DFT results

## (101)-oriented α-cristobalite SiO<sub>2</sub> with a single-silanol surface concentration of 4.9 × 10¹⁴ cm⁻², C atom (in a molecule with no bond to the surface; bonded to H and 2 C) of intact adsorbed 2,2,6,6-tetramethyl-3,5-heptanedione (enol), coverage 0.61 per nm²
HSE06 ΔSCF on r²SCAN+rVV10 geometries results
remark: its lab check passed, but had no case like this
core-level C 1s binding energy (from the vacuum level of the adsorbate-free surface, calibrated to one measured line): 290.22 eV

## Zr on Mo's site beside a vacancy of Se in free-standing monolayer 2H-MoSe2
HSE06 results
most stable charge with Fermi level in mid gap: -1 e
highest stable charge: 0.00 e
lowest stable charge: -2 e

## gas-phase reaction ZnMe(nBu) → ZnHMe + C4H8, C4H8: 1-butene
ωB97M(2)//PBE0-D3(BJ) results
remark: not checked against measurements
reaction enthalpy at 298 K: 98.4 kJ/mol

## gas-phase dissociative ionization e⁻ + TeCl(OMe) → Te(OMe) + Cl⁺ + 2 e⁻
CCSD(T)//ωB97X-D3(BJ) results
remark: not checked against measurements
thermochemical threshold energy at 0 K: 15.62 eV

## amorphous InGaO_x (In/Ga = 1/2), In atom (bonded to 5 O; 2.67 Å from the defect) at an O vacancy holding one H (charge -1; as H on metal; the missing O was bonded to 2 In and 2 Ga; nearest metals Ga at 1.9 Å, Ga at 2.4 Å, In at 2.5 Å, In at 2.6 Å and In at 2.7 Å)
HSE06 on r²SCAN geometries results
remark: such values missed their lab check, which had only other elements; a learned potential made the glass; metals trap two of the electrons, and in HSE06 such forms are almost never as stable as charge +1
quadrupole coupling C_Q of ¹¹⁵In: 499 MHz

## ZnInGaO<sub>4</sub> (indium gallium zinc oxide) (R3m), Mg<sub>Ga</sub> center, ordered model, charge -1, no free-carrier scattering, 1e20 defects/cm³
r²SCAN + T-matrix and Boltzmann transport results
remark: this method missed its lab check on dopants that give free carriers; the defect's scattering is probably a little low; the real, disordered material conducts heat much less well
lattice thermal conductivity at 300 K (perpendicular to c): 26.1 W/(m K)
lattice thermal conductivity at 300 K (along c): 19.1 W/(m K)

## N_2O≡Si dangling bond near the Si(001)/Si<sub>4</sub>O<sub>5</sub>N<sub>2</sub> interface, 4.1 Å into the amorphous Si4O5N2 from interface 1, total charge 0, reaction: Si-H + HF → Si-F + H2
RPBE results
remark: one path at one site in one model; an end point may not be fully relaxed; the products have a lower arrangement; not checked against measurements
reaction energy (final less initial state): -0.63 eV

## InP (indium phosphide), Cd<sub>In</sub> center, charge -1, no free-carrier scattering
HSE06 (partly with r²SCAN force constants) + T-matrix and Boltzmann transport results
remark: the same calculation in r2SCAN missed its lab check on dopants that give free carriers; the defect's scattering is probably a little low
lattice thermal conductivity at 300 K (1e17 defects/cm³): 71.7 W/(m K)
lattice thermal conductivity at 300 K (1e18 defects/cm³): 71.3 W/(m K)
lattice thermal conductivity at 300 K (1e19 defects/cm³): 67.7 W/(m K)
lattice thermal conductivity at 300 K (1e20 defects/cm³): 50.1 W/(m K)
lattice thermal conductivity at 300 K (1e21 defects/cm³): 25.9 W/(m K)

## splitting of Ir(CO)<sub>2</sub>* into co-products Ir(CO)* and CO* on the (111) face of iridium
optB88-vdW//rev-vdW-DF2 results
remark: this method puts whole depositions too far uphill
reaction energy (each species adsorbed separately): -0.03 eV

## Mg single atom on divacancy-defective freestanding h-BN monolayer, where it lands
r²SCAN+rVV10 results
Bader charge of Mg: 1.67 e
Hirshfeld moment of Mg: 0.00 μB
net spin moment: 0 μB
shortest Mg-N distance: 1.89 Å
shortest Mg-B distance: 2.43 Å

## SiMe3Cl adsorbed on bare θ-TaN(0001), ending in Ta, coverage 1.12 per nm², intact
vdW-DF2 results
remark: the same calculation in r2SCAN+rVV10 missed its lab check; the surface is metastable, as it has a lower form; at best metastable, as a reacted form is lower in r2SCAN+rVV10
adsorption energy (negative if bound): -0.42 eV

## gaseous BH(NEtMe), name: (ethylmethylamido)hydridoboron
ωB97M-V//ωB97X-D3(BJ) results
remark: not checked against measurements
vertical ionization energy: 7.33 eV
adiabatic ionization energy: 6.08 eV